Computed values

Q: What does r2SCAN with a full core hole give for an O atom (of a hydroxyl; neighbours In at 2.23 Å (which has 6 O), In at 2.30 Å (6 O), In at 2.48 Å (6 O); H at 0.974 Å; 0.97 Å from the defect) at interstitial H (charge +1; as a hydroxyl; nearest metals In at 2.6 Å, Zn at 2.7 Å, In at 2.8 Å, In at 2.8 Å and Ga at 2.9 Å) in amorphous In-Ga-Zn oxide (In:Ga:Zn = 5:1:6) (1 eV broadening, energy scale calibrated to ZnO's measured peak) (remark: not checked against measurements; a learned potential made the glass)?
A: The O K-edge XAS peak cross-section (1st of 3 peaks) is 1.28 Mb, the O K-edge absorption cross section at the 2nd of 3 peaks is 1.10 Mb and the O K-edge XANES intensity at the top of peak 3 of 3 (as a cross section) is 0.39 Mb.

Q: What does r2SCAN with a full core hole give for an O atom (of a hydroxyl; neighbours Ga at 1.94 Å (which has 5 O), Ga at 2.03 Å (6 O), Zn at 2.10 Å (4 O); H at 0.973 Å; 0.97 Å from the defect) at interstitial H (charge +1; as a hydroxyl; nearest metals Ga at 2.5 Å, Zn at 2.6 Å, Zn at 2.7 Å, Ga at 2.8 Å and Zn at 3.0 Å) in amorphous Ga-Zn-O with Ga:Zn = 1:2 (1 eV broadening applied, energy calibrant: measured ZnO peak) (remark: not checked against measurements; a learned potential made the glass; includes a lasting rearrangement of the glass)?
A: The O K-edge XAS peak cross-section (1st of 3 peaks) is 1.59 Mb, the O K-edge absorption cross section at the 2nd of 3 peaks is 0.81 Mb and the O K-edge XANES intensity at the top of peak 3 of 3 (as a cross section) is 0.65 Mb.

Q: What does LAK with a full core hole on r2SCAN geometries give for the mean spectrum of 8 random O atoms in amorphous In-Ga oxide (In:Ga = 1:2) (defect-free, quenched sample 8, 1 eV broadening, energy scale calibrated to ZnO's measured peak) (remark: not checked against measurements; a learned potential made the glass)?
A: The O K-edge XAS peak cross-section (1st of 2 peaks) is 1.12 Mb and the O K-edge absorption cross section at the 2nd of 2 peaks is 0.86 Mb.

Task: estimate the r2SCAN with a full core hole result for an O atom (neighbours Ga at 1.82 Å (which has 4 O), Ga at 2.08 Å (4 O), In at 2.15 Å (6 O), In at 2.27 Å (6 O); 2.36 Å from the defect) at an O vacancy (charge 0; the missing O was bonded to 1 In and 2 Ga; nearest metals In at 1.5 Å, Ga at 1.8 Å, Ga at 2.5 Å, Ga at 3.0 Å and Ga at 3.6 Å) in amorphous In-Ga-O with In:Ga = 1:1 (1 eV broadening applied, energy calibrant: measured ZnO peak) (remark: not checked against measurements; a learned potential made the glass).
Answer: O K-edge XAS peak cross-section (1st of 3 peaks) 1.21 Mb, O K-edge absorption cross section at the 2nd of 3 peaks 0.58 Mb and O K-edge XANES intensity at the top of peak 3 of 3 (as a cross section) 0.47 Mb

Q: What does r2SCAN with half a core hole give for an O atom (neighbours Zn at 1.93 Å (which has 5 O), Zn at 2.02 Å (4 O), Zn at 2.09 Å (5 O), In at 2.17 Å (6 O)) in amorphous indium gallium zinc oxide with an atomic ratio of In:Ga:Zn = 2:1:3 (pristine structure from quench run 4, 1 eV line broadening, absolute energy scale set by the measured peak of ZnO) (remark: not checked against measurements; a learned potential made the glass)?
A: The O K-edge XAS cross section at the maximum of the sole peak is 1.41 Mb.

Q: What does r2SCAN with half a core hole give for an O atom (neighbours Zn at 1.85 Å (which has 4 O), In at 2.04 Å (5 O), In at 2.04 Å (6 O)) in amorphous In-Zn-O with In:Zn = 5:1 (pristine structure from quench run 4, 1 eV line broadening, absolute energy scale set by the measured peak of ZnO) (remark: not checked against measurements; a learned potential made the glass)?
A: The O K-edge XAS peak cross-section (1st of 2 peaks) is 0.90 Mb and the O K-edge absorption cross section at the 2nd of 2 peaks is 0.90 Mb.

Task: estimate the r2SCAN with half a core hole result for an O atom (neighbours Ga at 1.89 Å (which has 4 O), Zn at 2.06 Å (6 O), Ga at 2.12 Å (5 O), In at 2.14 Å (5 O)) in amorphous indium gallium zinc oxide with an atomic ratio of In:Ga:Zn = 3:1:2 (pristine structure from quench run 6, 1 eV line broadening, absolute energy scale set by the measured peak of ZnO) (remark: not checked against measurements; a learned potential made the glass).
Answer: O K-edge XAS peak cross-section (1st of 4 peaks) 1.08 Mb, O K-edge absorption cross section at the 2nd of 4 peaks 0.98 Mb, O K-edge XANES intensity at the top of peak 3 of 4 (as a cross section) 1.15 Mb and absolute height of the 4th of 4 oxygen K-edge XAS peaks 0.46 Mb

Task: estimate the r2SCAN with a full core hole result for an O atom (neighbours In at 2.00 Å (which has 4 O), In at 2.13 Å (6 O), In at 2.14 Å (6 O); 2.74 Å from the defect) at an O vacancy (charge +2; the missing O was bonded to 4 In; nearest metals In at 2.3 Å, In at 2.5 Å, In at 2.5 Å, In at 2.7 Å and In at 3.7 Å) in amorphous In<sub>2</sub>O<sub>3</sub> (a-In<sub>2</sub>O<sub>3</sub>) (1 eV broadening applied, energy calibrant: measured ZnO peak) (remark: not checked against measurements; a learned potential made the glass).
Answer: O K-edge XAS peak cross-section (1st of 4 peaks) 0.99 Mb, O K-edge absorption cross section at the 2nd of 4 peaks 0.54 Mb, O K-edge XANES intensity at the top of peak 3 of 4 (as a cross section) 0.50 Mb and absolute height of the 4th of 4 oxygen K-edge XAS peaks 0.44 Mb